First-principles data

MgZn4Se4Te in Cm, neutral Se vacancy (site 4 of 4), 30-atom cell, from the pure elements / PET-OMAD-S (machine-learned potential) / defect formation energy 3.45 eV